Crystal & Method & Remark & Result \\
\hline
Cmcm DyCl3(001) on Cmcm MgTi2O5(001), fit 2 & r²SCAN+rVV10 with HSE06 band edges & 4f levels left out & valence band offset E$_{v}$(DyCl$_{3}$) − E$_{v}$(MgTi$_{2}$O$_{5}$) -2.38 eV; conduction band offset E$_{c}$(DyCl$_{3}$) − E$_{c}$(MgTi$_{2}$O$_{5}$) -2.05 eV \\
P4$_{2}$/mnm TiO$_{2}$(110) with an I$\bar{4}$ ZnIn$_{2}$Te$_{4}$(100) overlayer & r²SCAN+rVV10 with HSE06 band edges & - & valence band offset E$_{v}$(ZnIn$_{2}$Te$_{4}$) − E$_{v}$(TiO$_{2}$) 2.59 eV; conduction band offset E$_{c}$(ZnIn$_{2}$Te$_{4}$) − E$_{c}$(TiO$_{2}$) 0.662 eV \\
P$\bar{4}$m2 InGaP$_{2}$(100) [zincblende (110)] with a Pnma Ca$_{3}$AsN(100) overlayer & r²SCAN+rVV10 with HSE06 band edges & - & valence band offset E$_{v}$(Ca$_{3}$AsN) − E$_{v}$(InGaP$_{2}$) -0.183 eV; conduction band offset E$_{c}$(Ca$_{3}$AsN) − E$_{c}$(InGaP$_{2}$) -0.333 eV \\
Pnma SrZrO3(101) on I4/mmm XeF2(101) & r²SCAN+rVV10 with HSE06 band edges & - & valence band offset E$_{v}$(SrZrO$_{3}$) − E$_{v}$(XeF$_{2}$) 1.46 eV; conduction band offset E$_{c}$(SrZrO$_{3}$) − E$_{c}$(XeF$_{2}$) 2.88 eV \\
R$\bar{3}$m Ba$_{3}$V$_{2}$O$_{8}$(0001) with a Pnna BiTaO$_{4}$(010) overlayer & r²SCAN+rVV10 with HSE06 band edges & - & valence band offset E$_{v}$(BiTaO$_{4}$) − E$_{v}$(Ba$_{3}$V$_{2}$O$_{8}$) 0.202 eV; conduction band offset E$_{c}$(BiTaO$_{4}$) − E$_{c}$(Ba$_{3}$V$_{2}$O$_{8}$) -0.926 eV \\
Fm$\bar{3}$m CaO(100) with a Fm$\bar{3}$m Ar(100) overlayer & r²SCAN+rVV10 with HSE06 band edges & - & valence band offset E$_{v}$(Ar) − E$_{v}$(CaO) -6.06 eV; conduction band offset E$_{c}$(Ar) − E$_{c}$(CaO) -0.962 eV \\
Fd$\bar{3}$m MgAl$_{2}$O$_{4}$(111) with a Pnna BiNbO$_{4}$(010) overlayer & r²SCAN+rVV10 with HSE06 band edges & - & valence band offset E$_{v}$(BiNbO$_{4}$) − E$_{v}$(MgAl$_{2}$O$_{4}$) 0.728 eV; conduction band offset E$_{c}$(BiNbO$_{4}$) − E$_{c}$(MgAl$_{2}$O$_{4}$) -2.40 eV \\
F$\bar{4}$3m SiC(111)B with a P$\bar{3}$m1 HfS$_{2}$(0001) overlayer & r²SCAN+rVV10 with HSE06 band edges & - & valence band offset E$_{v}$(HfS$_{2}$) − E$_{v}$(SiC) -0.641 eV; conduction band offset E$_{c}$(HfS$_{2}$) − E$_{c}$(SiC) -1.02 eV \\
Fm-3m GeTe(111) on Pna21 ZnCl2(100), fit 2 & r²SCAN+rVV10 with HSE06 band edges & - & valence band offset E$_{v}$(GeTe) − E$_{v}$(ZnCl$_{2}$) 2.91 eV; conduction band offset E$_{c}$(GeTe) − E$_{c}$(ZnCl$_{2}$) -2.38 eV \\
Pnma MoO$_{3}$(100) with an I4/mmm La$_{2}$O$_{2}$Te(101) overlayer & r²SCAN+rVV10 with HSE06 band edges & - & valence band offset E$_{v}$(La$_{2}$O$_{2}$Te) − E$_{v}$(MoO$_{3}$) 2.41 eV; conduction band offset E$_{c}$(La$_{2}$O$_{2}$Te) − E$_{c}$(MoO$_{3}$) 1.82 eV \\
P63/mmc WS2(0001) on F-43m GaAs(111)A, fit 3 & r²SCAN+rVV10 with HSE06 band edges & - & valence band offset E$_{v}$(WS$_{2}$) − E$_{v}$(GaAs) -0.662 eV; conduction band offset E$_{c}$(WS$_{2}$) − E$_{c}$(GaAs) -0.464 eV \\
Cc Cu$_{2}$GeS$_{3}$(010) with a Fm$\bar{3}$m Li$_{2}$Se(110) overlayer & r²SCAN+rVV10 with HSE06 band edges & - & valence band offset E$_{v}$(Li$_{2}$Se) − E$_{v}$(Cu$_{2}$GeS$_{3}$) -1.14 eV; conduction band offset E$_{c}$(Li$_{2}$Se) − E$_{c}$(Cu$_{2}$GeS$_{3}$) 1.30 eV \\
P$\bar{3}$m1 MgBr$_{2}$(0001) with a Cmcm La$_{3}$TaO$_{7}$(110) overlayer & r²SCAN+rVV10 with HSE06 band edges & - & valence band offset E$_{v}$(La$_{3}$TaO$_{7}$) − E$_{v}$(MgBr$_{2}$) 0.494 eV; conduction band offset E$_{c}$(La$_{3}$TaO$_{7}$) − E$_{c}$(MgBr$_{2}$) -0.0379 eV \\
C2/c Y$_{2}$SiO$_{5}$(10$\bar{1}$) with a P$\bar{4}$m2 HgCdTe$_{2}$(001) [zincblende (100)] overlayer & r²SCAN+rVV10 with HSE06 band edges & - & valence band offset E$_{v}$(HgCdTe$_{2}$) − E$_{v}$(Y$_{2}$SiO$_{5}$) 2.54 eV; conduction band offset E$_{c}$(HgCdTe$_{2}$) − E$_{c}$(Y$_{2}$SiO$_{5}$) -3.59 eV \\
C2/m In$_{2}$Ge$_{2}$O$_{7}$(010) with an I$\bar{4}$2d CuGaS$_{2}$(101) overlayer & r²SCAN+rVV10 with HSE06 band edges & - & valence band offset E$_{v}$(CuGaS$_{2}$) − E$_{v}$(In$_{2}$Ge$_{2}$O$_{7}$) 2.38 eV; conduction band offset E$_{c}$(CuGaS$_{2}$) − E$_{c}$(In$_{2}$Ge$_{2}$O$_{7}$) 0.688 eV \\
Pnma YCuS$_{2}$(100) with a Fd$\bar{3}$m Ge(100) overlayer, lattice match 2 & r²SCAN+rVV10 with HSE06 band edges & - & valence band offset E$_{v}$(Ge) − E$_{v}$(YCuS$_{2}$) 1.82 eV; conduction band offset E$_{c}$(Ge) − E$_{c}$(YCuS$_{2}$) -0.162 eV \\